Calculated properties

formula & space group & functional & remark & ΔE$_{mix}$ vs. P312 HfSnPtS$_6$ and P312 HfSnPtSe$_6$ [meV/atom] \\
\hline
PtSnHfSe$_5$S & #1 & BEEF-vdW & doubtful: the cell and its end members may not have kept one structure & -5.902 \\
PtSnHfSe$_3$S$_3$ & #1 & r²SCANh & doubtful: it includes the strain energy of another functional's geometry & -0.159 \\